Compound	System	Method	Remark	Result
substitutional chlorine impurity (Cl_O) in amorphous In-Ga-Zn-O of composition In:Ga:Zn = 1:1:4	site-averaged, Fermi level at the conduction band minimum (n-type limit), ½Cl<sub>2</sub> and ½O<sub>2</sub> references	DFT (r2SCAN)	a learned potential made the glass; not checked against measurements; some of its traps are shallow in r2SCAN, and may ionise in a larger cell	E<sub>f</sub> (q = -1) 2.90 eV
O-site vacancy in amorphous quaternary In–Ga–Zn–O, In:Ga:Zn = 1:2:1	averaged across samples, E<sub>F</sub> at the CBM, relative to half the O<sub>2</sub> energy	HISS	a learned potential made the glass; not checked against measurements	minimum formation energy among the sites for charge +2 3.32 eV; minimum formation energy among the sites for charge 0 2.86 eV
clean RuAl(110) slab	C atom (bonded to 3 H and N, and to Ru of the surface; one of 2 alike) of intact adsorbed Sn(NMe2)4, areal coverage of 1.00 per square nanometer	r²SCAN ΔSCF on r²SCAN+rVV10 geometries	its lab check passed, but had no case like this; partly dissociated, with a bond stretched by over 18%; at best metastable, as a reacted form is lower	C 1s binding energy (referenced to the Fermi level, calibrated to one measured line) 285.22 eV
gaseous SnMe3(iPr-amd)	iPr-amd: N,N'-diisopropylacetamidinato	PBE0-D3(BJ)	-	total dipole moment 2.12 D; HOMO level -5.84 eV; calculated H-L gap 5.52 eV; ZPE correction to the electronic energy 925.7 kJ mol⁻¹; standard molar entropy at 298 K 630 J/(mol K); calculated harmonic wavenumber of the strongest IR absorption band 1656 1/cm
near-interfacial V_O in an amorphous HfO<sub>2</sub>/Al<sub>2</sub>O<sub>3</sub> bilayer, both layers amorphous	0.9 Å into the amorphous Al2O3 from interface 1, total charge 0, reaction: the O vacancy + H2 → 2 H on its cations	RPBE + transition-state theory with a kT/h prefactor	one path at one site in one model; the products have a lower arrangement; not checked against measurements	log10 of the reverse-reaction rate per second with zero-point vibrational energy correction, 125 °C 1.0; log10 of the reverse-reaction rate per second with zero-point vibrational energy correction, 400 °C 6.1
a free-standing (111) film of 5 cation layers cut from cubic (Fm-3m) HfO2	at +1.5% biaxial strain, bare, held to its symmetry	r²SCAN+rVV10	not checked against measurements; keeps its phase only while its symmetry is held	avg. bond length (cation layer no. 1 from the surface, top/bottom avg.) 2.192 Å; avg. bond length (cation layer no. 2 from the surface, top/bottom avg.) 2.186 Å; avg. bond length (cation layer no. 3 from the surface, top/bottom avg.) 2.193 Å
an isolated pair of neutral Cl and Pb atoms	lowest electronic state found, head-on collision, by centre-of-mass energy	scalar-relativistic PBE0	not checked against measurements; lacks spin-orbit coupling, which matters here	classical turning point at 1 eV 1.863 Å; classical turning point at 3 eV 1.791 Å; classical turning point at 10 eV 1.634 Å; classical turning point at 30 eV 1.415 Å; classical turning point at 100 eV 1.124 Å
reaction H<sub>3</sub>PO<sub>4</sub> + Ti(OH)<sub>3</sub>(OTiF<sub>3</sub>) → TiF<sub>3</sub>(OP(O)(OH)<sub>2</sub>) + Ti(OH)<sub>4</sub> in aqueous solution	1 molar in pure water, molecules treated as undissociated, explicit solvent omitted	PBE0-D3(BJ)/SMD//B3LYP-D4	checked against only a few measurements	change in Gibbs energy on reaction at 25 °C 24.8 kJ mol⁻¹